First-principles data

MgInIBrCl in Pmmm by HSE06 (remark: doubtful: the cell and its end members may not have kept one structure) -> energy of mixing from MgInBr2Cl and MgInI2Cl in the P4/mmm structure 3.289 meV/atom